Calculated properties

Q: What does PBEsol + Boltzmann transport with a constant mean free path give for tetragonal TaGa₃ (I4/mmm) (r2SCAN-optimized geometry) (remark: the same calculation in r2SCAN missed its lab check; the mean Hall coefficient's sign depends on the scattering that is assumed)?
A: The initial slope dρ_H/dB of the ordinary Hall resistivity for B ∥ a at 295 K (negative if electron-like) is -16.0 ×10⁻¹⁰ m³/C, the ordinary Hall coefficient R0 in the low-field limit (T = 295 K, H ∥ c, negative for electrons) is 2.73 ×10⁻¹⁰ m³/C and the directional mean of the ordinary Hall coefficient for ωcτ ≪ 1 at 295 K (RH < 0 for electrons) is -9.74 ×10⁻¹⁰ m³/C.

Task: estimate the LAK + Boltzmann transport with a constant relaxation time result for NaAuSn (Pnma) (r2SCAN structure, axes b < a < c) (remark: the same calculation in r2SCAN missed its lab check on Hall coefficients for a constant mean free path).
Answer: initial slope dρ_H/dB of the ordinary Hall resistivity for B ∥ a at 295 K (negative if electron-like) 1.24 ×10⁻¹⁰ m³/C, ordinary RH at 295 K (H ∥ b, low-field limit, negative if electron-like) -1.92 ×10⁻¹⁰ m³/C, ordinary Hall coefficient R0 in the low-field limit (T = 295 K, H ∥ c, negative for electrons) -4.32 ×10⁻¹⁰ m³/C and directional mean of the ordinary Hall coefficient for ωcτ ≪ 1 at 295 K (RH < 0 for electrons) -1.67 ×10⁻¹⁰ m³/C